DFT results

Compound	Symmetry	Case	Theory	Remark	Result
In2Al2P3As	R3m	on the lattice of In2Ga2P3As	HISS	-	theoretical band gap 1.71 eV
LaInO3	P21/m	-	GGA-PBEsol	-	theoretical band gap 2.39 eV
Pb4SSeTe2	P3m1, trigonal	-	TM	doubtful	electron effective mass m* 0.58 mₑ
TlCoF6	R-3	-	r²SCAN+rVV10	-	maximum site-projected spin moment 3.190 μ_B